HSE06 ΔSCF gives a Hf atom (bonded to 1 H at 1.99 Å and 7 O at 2.07 to 2.39 Å; bonded to the added H; 4.2 Å into the monoclinic HfO2 from the interface) at interstitial H (charge -1; 4.5 Å into the monoclinic HfO2 from the interface) in a stack of monoclinic HfO2(001) on amorphous SiO2 (remark: atoms' shifts narrowly missed their lab check; one small model of the interface; the frozen core made Hf's shifts 21% too large in test molecules) a Hf 4f CLS vs. the average BE in the defect-free m-HfO2 interior of -0.51 eV.
r2SCAN+rVV10 predicts that N-doped antipolar Pbca HfO2 (3.12% of anion sites) with charge-compensating vacancies on 1.56% of the O sites (coherent with the polar phase's (001) plane at 0% biaxial strain, in its own energetically preferred orientation, Hf32O61N2 simulation cell) (remark: not checked against measurements) has a total energy difference with respect to the Pca2_1 ferroelectric film of -14.8 meV per formula unit.
GGA-PBEsol predicts that non-polar orthorhombic (Pbcn) Hf0.5Zr0.5O2 with Sc on 3.12% of the cation sites and F on 1.56% of the anion sites (stress-free, one quasi-random Zr16Hf15ScO63F cell) (remark: not checked against measurements) has a min(apc, bpc, cpc) of 4.945 angstrom, a length of the middle pseudocubic axis of 5.201 angstrom and a longest pseudocubic lattice parameter of 5.695 angstrom.
rev-vdW-DF2 predicts that O out-diffusion at Sc-terminated ScSi(010) (axis convention c < a < b, Γ_O = 1.7 nm⁻², subsurface (0–2.15 Å) to surface, between the most stable sites) (remark: not checked against measurements; run without spin, though it may be magnetic) has a zero-point-exclusive overall barrier height of 1.34 eV, a ZPE correction to Ea of -0.02 eV and a pre-exponential factor at 300 °C of 6.5e+12 s⁻¹.
PBEsol (partly with r2SCAN force constants) + T-matrix and Boltzmann transport predicts that B on In's site in ZnInGaO4 in R3m (ordered model, charge +3, 1 unpaired electron, B relaxed off the site, no free-carrier scattering, 1e20 defects/cm³, averaged over directions) (remark: the same calculation in r2SCAN missed its lab check on dopants that give free carriers; leaves out scattering by the defect's spin or reorientation; the real, disordered material conducts heat much less well) has a lattice thermal conductivity at 300 K with defect scattering from the mass difference only of 21.1 W m-1 K-1.
GGA-PBEsol gives the band of the wag of SiH2 bonded to Cl and Ge (one mode per cell) at the reacting site after the step SiH3Cl(g) → SiH2Cl* + H* (at the two atoms of one dimer (bare Si and bare Ge)) on clean, 2×1-reconstructed (001) face of silicon (slab model with a cell area of 2.4 nm²) (remark: not checked against measurements; the product may have lower forms) a surface-normal component of the infrared intensity per cell of 52 km/mol.
rev-vdW-DF2 gives the band of the bend of OH bonded to Si (the lower in wavenumber of 2 such; 2 modes per cell) at the reacting site after the step O-H* + SiMe3(OMe) → O-SiMe2(OMe)* + CH4 on amorphous SiO2 with 4.1 OH per nm² (1.5 nm² cell) (remark: such values missed their lab check in r2SCAN+rVV10; one small patch, and a learned potential made the glass; the product may have lower forms) an intensity-weighted mean harmonic frequency of 1086 1/cm.
LC-ωPBE-D3(BJ)/SMD//B3LYP-D4 predicts that F⁻-mediated splitting of GeH2F-SiH3 (SiGe model cluster) at its Ge–Si bond under aqueous conditions (with 3 extra water molecules treated explicitly, 1 mol L⁻¹ etchant, direct pathway involving no adduct) (remark: this method missed its lab check; ωB97M-V's barriers for Ge and SiGe are far above those from measured etch rates) has a free energy of activation ΔG_act (25 °C, max. rise from reactants or any prior minimum) of 164.5 kJ mol⁻¹ and a log10 of the pseudo-first-order Eyring rate constant per bond in s⁻¹ at 25 °C and 1 mol/L etchant of -16.0.
r2SCAN on HSE06 geometries gives the oxygen–germanium complex (O_i–Ge_Y) in C-type yttria (charge 0, spin 1/2, on the Y site with 6 O at a mean 2.28 Å, about C1 symmetry, nucleus: Y with 7 O at 2.18 to 2.61 Å, 2.18 Å from the atom with the most spin) (remark: this charge is never the stable one) a Voronoi spin population of the atom of -0.008 electrons.
HISS gives a regular Si-Si bond with 2 added F atoms near the SiO2/Si0.5Ge0.5(001) interface, Si0.5Ge0.5 strained to Si (1.6 angstroms inside the Si0.5Ge0.5 from interface 1) (remark: one site in one model; its depth differs with its charge; not checked against measurements) a binding energy against dissociation into 2 free F atoms (positive = bound), with charge 0 conserved of 9.53 eV, an Eb(2 F), free-atom reference, positive if bound, EF at EV(Si0.5Ge0.5) of 9.53 eV, an Eb(2 F), free-atom reference, positive if bound, EF = E_VBM + Eg/2 of Si0.5Ge0.5 of 9.53 eV and a binding energy relative to 2 free F atoms (positive if bound), Fermi level at the CBM of Si0.5Ge0.5 of 9.53 eV.
r2SCAN ΔSCF gives Sc on Hf's site next to interstitial Li in monoclinic HfO2 in P21/c (charge 0, atom: Li with 5 O at 1.85 to 2.09 Å, 1 Sc at 2.36 Å and 1 Hf at 2.63 Å, part of the defect) (remark: such values missed their lab check, which had only other elements) a ΔEB(Li 1s) relative to Li_Hf (q = -3) of 0.94 eV, an initial-state component of the Li 1s XPS chemical shift, referenced to lithium substituting for hafnium in the -3 charge state of 1.61 eV and a core-hole screening contribution to the Li 1s binding-energy shift with respect to substitutional Li_Hf with charge -3 of -0.67 eV.
r2SCAN+rVV10//rev-vdW-DF2 gives Ru(CH3)Cp(CO)2 adsorbed on Ru(0001) precovered with 7.5 NH per nm² (periodic surface cell of 1.59 square nanometres) (remark: the same calculation in rev-vdW-DF2 missed its lab check on clean surfaces; the layer has a lower arrangement that the search missed) an adsorption energy (negative values indicate binding) of -2.77 eV.
a mean-field microkinetic model on RPBE//rev-vdW-DF2 (worse than guessing on published processes) gives thermal ALD of Ti5Si3 on Si/Ti-terminated Ti5Si3(0001) from Ti(N(CH3)2)4, then SiH3N(CH3)2 (doses: 10 Pa for 2 s then 100 Pa for 10 s, with 5 s purges) (remark: this model missed its lab check; the model has no sink for the precursor's carbon, so any that stays limits growth; no growth of Ti5Si3, with solid SiC favoured; that may be false, as this functional puts deposition too far uphill) a net Si gain per ALD cycle at a substrate temperature of 300 °C of 0.00 atoms/nm² and a net Ti gain per ALD cycle at a substrate temperature of 300 °C of 0.00 atoms/nm².
HSE06 ΔSCF gives a Si atom (bonded to 3 N at 1.74 to 1.82 Å and 1 Si at 2.44 Å; 1.8 Å from the defect's centre; 4.6 Å into the amorphous Si3N4 from the interface at the metal face (0001) of Al0.25Ga0.75N) at an N vacancy (charge +1; 5.3 Å into the amorphous Si3N4 from the interface at the N face (000-1) of Al0.25Ga0.75N) in a stack of Si3N4/Al0.25Ga0.75N (polar faces) (remark: atoms' shifts narrowly missed their lab check; one small model of the interface; includes a wider rearrangement of the stack; the frozen core made Si's shifts 12% too large in test molecules) a Si 2p core-level shift relative to the same atom in the defect-free structure of -0.94 eV.
binary-encounter-Bethe (BEB) theory on G0W0 levels//ωB97X-D3(BJ) predicts that gaseous InBr3 (name: indium tribromide) (remark: this method missed its lab check) has a maximum of the total ionization cross section σ_ion(E) for electron collisions of 16.2 Å².
ωB97M-V/SMD//B3LYP-D4 predicts that the first intermediate in the aqueous cleavage of the Si-N bond of Si(NHSiH3)(OH)2-NHSiH3 (a cluster model of silicon nitride) by two HF (3 further explicit waters, etchant at 1 mol/L, its parts already together, associative path; at this point: adduct) has a Wiberg bond order (WBO) of the silicon–nitrogen bond to the leaving group of 0.78, a charge of the central Si in Knizia's intrinsic atomic orbital scheme of 1.84 e, a leaving N atom charge (IAO) of -1.18 e and a Si-F WBO (newly formed bond) of 0.49.
PBEsol on r2SCAN geometries predicts that a manganese-on-aluminum substitution in Ti2AlN in P6_3/mmc, hexagonal has a Mn magnetic moment of 2.96 μ_B.
r²SCAN predicts that a phosphorus-on-nitrogen substitution in wurtzite aluminum nitride in P6_3mc, hexagonal (charge state +4) (remark: such values missed their lab check; metastable, as the same atoms form a lower defect; an unsure alignment) has an initial-state N 1s core-level shift ΔEB with respect to the perfect crystal for the atom at 3.5 Å from the defect centre of 1.86 eV, an initial-state N 1s core-level shift ΔEB with respect to the perfect crystal for the atom at 3.6 Å from the defect centre of 1.89 eV and an initial-state N 1s core-level shift ΔEB with respect to the perfect crystal for the atom at 4.6 Å from the defect centre of 2.69 eV.
ωB97X-D3(BJ) gives the gas-phase protonolysis TS for Pt(CH3O)F5 + CH3OH → Pt(CH3O)2F4 + HF (triplet channel, reaction step 2 of 2) a r_H–F (bond formed during the reaction) of 0.97 angstrom and a bond order (Mayer) of the H–F bond formed on going from reactants to products of 0.83.
GGA-PBEsol gives the band of the antisymmetric C-H stretch of CH3 bonded to Al and Mo (one mode per cell) at the reacting site after the step AlMe3 → AlMe2* + Me* on Mo(110) (clean) (slab model with a cell area of 1.1 nm²) (remark: such values missed their lab check in r2SCAN+rVV10; the product may have lower forms) a ν̃_harm of 3023 1/cm.
r2SCAN ΔSCF gives an O atom (bonded to 2 Si at 1.62 Å with an angle of 126°; 3.4 Å from the defect's centre; 4.2 Å into the amorphous SiO2 from the electrode's outer plane) at interstitial F (1.7 Å into the amorphous SiO2 from the electrode's outer plane) in a stack of Mo(110)/amorphous SiO2/Mo(110) with an excess of 1.8 O atoms nm⁻² (remark: atoms' shifts narrowly missed their lab check; one small model of the interface; the stack has a lower, rebuilt form; the shift's zero is unsure by a few tenths of an eV) an O 1s core-level shift relative to the mean binding energy 3 to 5.5 Å from the metal in defect-free amorphous SiO2 of 0.03 eV.
r2SCAN+rVV10 predicts that the reaction AsH2* + H* → AsH* + H2(g) (elimination from an adsorbed fragment; the group's H leaves with the other site's H) at two bonded surface atoms (Ge-AsH2 and Ge-H) on otherwise H-terminated Si(110) (computational cell spanning 1.25 nm^2) (remark: its k-points omit Γ, so the gap may be too wide) has a position of the slab's highest filled level on the vacuum scale prior to the reaction step of -5.29 eV and a slab ε_LUMO referenced to the vacuum level (before reaction) of -3.25 eV.
ωB97X-D3(BJ) gives the product-complex minimum on the gas-phase potential energy surface for the protolysis Rh(CH3O)2F4 + CH3OH → Rh(CH3O)3F3 + HF (quartet electronic state) a rhodium–fluorine distance for the bond that the reaction cleaves of 3.68 angstrom, a Mayer bond order of the reaction's scissile Rh–F bond of 0.00, a hydrogen–oxygen distance for the bond that the reaction cleaves of 3.01 angstrom, a Mayer bond order of the reaction's scissile H–O bond of 0.00, a r_Rh–O (bond formed during the reaction) of 1.95 angstrom and a bond order (Mayer) of the Rh–O bond formed on going from reactants to products of 0.71.
ωB97M-V//ωB97X-D3(BJ) predicts that dissociative electron capture by MoF5(NiPr2) in the gas phase giving MoF5 + NiPr2⁻ (remark: not checked against measurements) has a reaction threshold energy from thermochemistry at 0 K of 1.06 eV.
RPBE//rev-vdW-DF2 gives the reaction AlH(CH3)2* → AlH(CH3)* + CH3* on Al-terminated Ni2Al3(10-11) (remark: this method puts whole depositions too far uphill) a surface reaction energy ΔE, each adsorbate in its own cell of -0.50 eV.
r2SCAN+rVV10 gives the band of the symmetric N-H stretch of weakly hydrogen-bonded NH2 bonded to Hf and Si (one mode per cell) at the reacting site after the step N-H* + HfBr4 → N-HfBr3* + HBr on β-Si3N4(0001) covered with NH2 (6.0 nm⁻²) and NH (6.0 nm⁻²) (slab model with a cell area of 1.5 nm²) (remark: such values missed their lab check in r2SCAN+rVV10; the product may have lower forms; rough for a hydrogen-bonded group) a Morse estimate of the anharmonic vibrational wave number of 3262 1/cm.
r2SCAN+rVV10 predicts that rock salt-type ZnS:Mg (8.33% of cations) (fully relaxed, single Zn44Mg4S48 SQS) has an average volume per cation of 32.52 Å³.
GGA-PBEsol predicts that diffusion of the pair of substitutional Mg and a vacancy on Si sites along the (211) twin boundary in C11b MoSi2 (remark: not checked against measurements) has an activation energy for migration along [1-20] of 2.06 eV, an activation energy for migration along [21-5] of 2.06 eV and a migration barrier along the easiest direction, referenced to bulk of 1.23 eV.
r2SCAN+rVV10 gives diamond(100)-(2×1), with one H on each dimer atom, after replacing 11.9 H per nm² by Br (in-plane supercell area: 1.01 nm2) (remark: a rebuilt layer, which a real surface needn't reach) an average Bader charge before modification on lifted surface C bonded to 1 added Br of 0.01 e, a mean Bader charge on the modified surface, lifted C bonded to 1 added Br of -0.05 e, a mean interatomic distance r(C–C) in the intact back bonds before the surface is modified, for a lifted surface C that goes on to bind 1 added Br of 1.538 angstrom and an average length of the intact C–C back bonds after surface modification, for a lifted surface C bonded to 1 added Br of 1.420 angstrom.
DD-PBE0 on HSE06 geometries gives a complex of a vanadium-on-silicon substitution and a phosphorus-on-carbon substitution in 4H-silicon carbide (4H polytype, charge 0, spin 1, on the quasi-cubic site of C and the quasi-cubic site of Si, about C3v symmetry, nucleus: Si with 4 C at 1.84 to 1.93 Å, 2.69 Å from the atom with the most spin, mean of 3 alike) a Voronoi spin population of the atom of 0.021 electrons.
r2SCAN+rVV10 predicts that a short-circuited CoSi2(111)/Ga0.67Sc0.33N(0001)/CoSi2(111) capacitor with a wurtzite film and Si-terminated electrodes (8 cation planes thick, ordered alloy with zigzag chains of the rarer cation, fluorite-type CoSi2 strained to fit the film, abrupt single-domain model, at the interface that the polarization points toward) (remark: not checked against measurements) has a Ga(film)–Si(electrode) contacts per unit interface area of 7.0 per nm², a d_min(Ga_film–Si_electrode) of 2.52 angstrom, an average length of interfacial contacts between Ga atoms of the film and Si atoms of the electrode of 2.57 angstrom, a Sc(film)–Si(electrode) contacts per unit interface area of 9.4 per nm², a d_min(Sc_film–Si_electrode) of 2.71 angstrom and an average length of interfacial contacts between Sc atoms of the film and Si atoms of the electrode of 3.08 angstrom.
binary-encounter-Bethe (BEB) theory on G0W0 levels//ωB97X-D3(BJ) predicts that gaseous InCl(NMe3) (name: chloro(trimethylamine)indium) (remark: not checked against measurements) has an electron kinetic energy at the ionisation cross-section peak (E_peak) of 71 eV.